Within DFT-r2SCAN, Cu2Sn2P3Sb (C2) is found to have an average of the 4 shortest interatomic distances from the Cu site of 2.334 angstrom.